First-principles data

Task: estimate the optB86b-vdW result for Al$_{2}$ScYO$_{6}$ in Imm2 (remark: doubtful: it includes the strain energy of another functional's geometry).
Answer: formation energy from the elements -3.52 eV/atom

Q: What does DFT-PBE give for NiFe$_{3}$Sb$_{3}$As$_{5}$ in Pm?
A: The formation energy from the elements is -0.14 eV/atom.

Task: estimate the DFT-PBEsol result for MnVBe in Ama2.
Answer: formation energy from the elements -0.17 eV/atom

Task: estimate the rev-vdW-DF2 result for Sn$_{4}$Ir in Ccce (remark: doubtful: it includes the strain energy of another functional's geometry).
Answer: formation energy from the elements -0.05 eV/atom

Q: What does optB88-vdW give for CsYCdN2 in P222?
A: The formation energy from the elements is -0.59 eV/atom.

Q: What does DFT-PBE give for SnMnGe in P4/nmm (remark: not the ground state)?
A: The formation energy from the elements is 0.10 eV/atom.

Q: What does DFT-PBE give for Cd2SnGeO6 in R3 (remark: doubtful: it includes the strain energy of another functional's geometry)?
A: The formation energy from the elements is -1.32 eV/atom.

Task: estimate the DFT (LDA) result for Hg$_{4}$SeTe$_{3}$ in Pmm2 (remark: doubtful: it includes the strain energy of another functional's geometry).
Answer: formation energy from the elements -0.17 eV/atom

Task: estimate the MACE-MPA-0+D3(BJ) (machine-learned potential) result for Sn$_{2}$AsPCl$_{2}$ in Pm.
Answer: formation energy from the elements -0.46 eV/atom

Q: What does MACE-MPA-0 (machine-learned potential) give for Si2CGe in Pmn21 (remark: doubtful: it relaxed to a cell whose proportions differ from the given one's by over 8%)?
A: The formation energy from the elements is 0.17 eV/atom.

Q: What does DFT (LDA) give for YCu2Ge2 in I4/mmm (remark: doubtful: it includes the strain energy of another functional's geometry)?
A: The formation energy from the elements is -0.57 eV/atom.

Q: What does revPBE give for Zn3STe2 in C222 (remark: doubtful: it includes the strain energy of another functional's geometry)?
A: The formation energy from the elements is -0.52 eV/atom.

Task: estimate the DFT-PBE result for Al2In2PAs3 in Pmm2.
Answer: formation energy from the elements -0.36 eV/atom

Q: What does DFT-r2SCAN give for TlCsClI in P4mm (remark: doubtful: it includes the strain energy of another functional's geometry)?
A: The formation energy from the elements is -1.52 eV/atom.

Q: What does DFT-PBEsol give for Al2AsSb in R3m (remark: doubtful: it includes the strain energy of another functional's geometry)?
A: The formation energy from the elements is -0.24 eV/atom.

Q: What does DFT (LDA) give for W$_{3}$Ag$_{5}$ in Im$\bar{3}$m (remark: doubtful: it includes the strain energy of another functional's geometry)?
A: The formation energy from the elements is 1.04 eV/atom.

Task: estimate the MS2 result for Zn$_{2}$CdMgO$_{4}$ in Pm (remark: doubtful: it includes the strain energy of another functional's geometry).
Answer: formation energy from the elements -1.56 eV/atom

Q: What does PET-OMat-S+D3(BJ) (machine-learned potential) give for a sheet of BiSbSTe2 in C2/m (1 layer)?
A: The formation energy from the elements is -0.20 eV/atom.

Q: What does PBEsol+D3(BJ) give for a 2D sheet of Bi$_{3}$SbO$_{2}$S$_{4}$ (remark: doubtful: it includes the strain energy of another functional's geometry)?
A: The formation energy from the elements is -0.56 eV/atom.

Task: estimate the SevenNet-l3i5 (machine-learned potential) result for Cs2SiCl5F in I4mm.
Answer: formation energy from the elements -1.84 eV/atom

Task: estimate the PET-OMat-S (machine-learned potential) result for AlIn$_{2}$Sb$_{3}$ in P3m1.
Answer: formation energy from the elements -0.11 eV/atom

Task: estimate the BLYP result for M'-LuTaO4 in P2/c (remark: doubtful: it relaxed to a cell whose proportions differ from the given one's by over 8%).
Answer: formation energy from the elements -3.53 eV/atom

Task: estimate the rev-vdW-DF2 result for TaNbAsP in Imm2 (remark: doubtful: it includes the strain energy of another functional's geometry).
Answer: formation energy from the elements -0.80 eV/atom

Task: estimate the RPBE result for BiSrBa in Imm2 (remark: doubtful: it includes the strain energy of another functional's geometry).
Answer: formation energy from the elements -0.71 eV/atom

Q: What does DFT-PBEsol give for In$_{2}$Ni$_{4}$Zr$_{2}$CdMg in Amm2?
A: The formation energy from the elements is -0.28 eV/atom.

Q: What does PW91 give for Zn$_{3}$GaAl$_{2}$In$_{3}$O$_{12}$ in Cm (remark: doubtful: it includes the strain energy of another functional's geometry)?
A: The formation energy from the elements is -1.92 eV/atom.

Task: estimate the DFT-PBE result for In$_{4}$AgCu$_{3}$S$_{8}$ in C2 (remark: doubtful: it includes the strain energy of another functional's geometry).
Answer: formation energy from the elements -0.44 eV/atom

Task: estimate the rev-vdW-DF2 result for TiLuB$_{4}$ in Immm (remark: doubtful: it includes the strain energy of another functional's geometry).
Answer: formation energy from the elements -0.87 eV/atom

Q: What does PET-OMAD-S (machine-learned potential) give for L21 AlRu$_{2}$Nb?
A: The formation energy from the elements is -0.64 eV/atom.

Q: What does RPBE give for Li3Bi in P63/mmc (remark: doubtful: it includes the strain energy of another functional's geometry)?
A: The formation energy from the elements is -0.50 eV/atom.
When Li3Bi (Fm-3m) is measured, the formation enthalpy is -234 kJ/mol.

Q: What does DFT-r2SCAN give for MoNaO$_{2}$ in R$\bar{3}$m (remark: doubtful: it includes the strain energy of another functional's geometry)?
A: The formation energy from the elements is -1.86 eV/atom.

Task: estimate the DFT (LDA) result for CoB in Pnma.
Answer: formation energy from the elements -0.51 eV/atom